First-principles data

According to RPBE, Ru diffusion along the Σ3 (112)[1-10] symmetric tilt grain boundary in fcc Cu (remark: the same calculation in r2SCAN missed its lab check) has an energy of the substitutional Ru above the most stable state of Ru there of 0.00 eV, an energy of the pair of substitutional Ru and a vacancy on Cu sites above the most stable state of Ru there of 0.66 eV and an energy of the Ru interstitial or interstitialcy above the most stable state of Ru there of 1.11 eV.